Calculated properties

PBE gives titanium aluminide(11-20) in P-6m2 (7.1 Å thick) a work function of 3.27 eV.
PBEsol predicts that monoclinic trinickel tetraselenide(001) (10.5 Å thick) has a work function of 5.19 eV.
r2SCAN gives Ti substituting for Sc (8-fold site) in Sc5Si3 in P63/mcm (10% Ti) a lattice constant a of 7.851 Å, a length of lattice vector c of 5.750 Å, an average distance from the dopant site to its 8 nearest neighbors of 2.778 Å and a ΔV/V (per-atom volumes) of -2.651 %.
LDA predicts that anatase hafnium dioxide(110) (4.2 Å thick) (remark: doubtful: it includes the strain energy of another functional's geometry) has a surface energy γ of 2.12 J/m².
MACE-MPA-0 (machine-learned potential) gives Mg2LaNi(001) in Cmcm (4.1 Å thick) a surface energy γ of 1.00 J/m².
r2SCAN predicts that Al2B2PN3 in P-6m2 (remark: doubtful: it includes the strain energy of another functional's geometry) has an enthalpy of formation of 0.92 eV atom⁻¹.
r2SCAN predicts that Bi substituting for Ge in GeSi9 in R3m (1 in 4) has a lattice constant a of 3.884 Å, a length of lattice vector c of 47.43 Å, an average distance from the dopant site to its 4 nearest neighbors of 2.620 Å and a ΔV/V (per-atom volumes) of 1.481 %.
vdW-DF2 predicts that the (100) surface of TiIrO4 in I-4m2 (7.7 Å film) has a surface energy γ of 0.74 J/m².